Calculated properties

Within r2SCAN meta-GGA, Bi migration by the vacancy mechanism in RuAl (Pm-3m) (on Ru's site, paired with a vacancy of Ru) is found to have a Bader charge of Bi (at the transition state) of -0.55 e, a magnetic moment of Bi (at the transition state) of 0 μB, a relaxation volume (at the transition state) of 15.2 Å³, a shortest Bi-Al distance (at the transition state) of 2.81 Å and a shortest Bi-Ru distance (at the transition state) of 2.86 Å. Bi substituting for W in WN (Pm-3m, cubic) was studied in r2SCAN meta-GGA, where its Bader charge of Bi equals 1.11 e, its magnetic moment of Bi equals 0 μB, its relaxation volume equals 10.1 Å³, its shortest Bi-N distance equals 2.26 Å and its shortest Bi-W distance equals 2.94 Å. Within r2SCAN meta-GGA, an excess Bi atom dissolved in porous OSG (SiCOH) at two methyl groups per three Si (charge +2 e, most stable site in each amorphous cell, cell-averaged) (remark: the glass is a bond-switching model) is found to have a Bader charge of Bi of 1.47 e and a net spin moment of 1 μB. Within r2SCAN meta-GGA, substitutional Bi in W (Pm-3n, cubic) (most stable of the symmetry-inequivalent sites) is found to have a Bader charge of Bi of -0.48 e, a magnetic moment of Bi of 0 μB, a relaxation volume of 5.8 Å³ and a shortest Bi-W distance of 2.90 Å.